First-principles data

amorphous InGaZnO4, O atom (bonded to 2 Ga and 2 Zn; 3.13 Å from the defect) at interstitial H (charge +1; as a hydroxyl; nearest metals In at 2.5 Å, Ga at 2.5 Å, Zn at 2.5 Å, In at 2.5 Å and In at 3.0 Å) | r²SCAN (remark: not checked against measurements; a learned potential made the glass; without the cell's charged background, about 0.2 eV higher per unit of positive charge; with the core hole its sign may differ) | initial-state O 1s binding-energy shift (relative to its element's mean in the defect-free film) 0.70 eV | initial-state O 1s binding-energy shift (relative to the same atom without the defect) 0.10 eV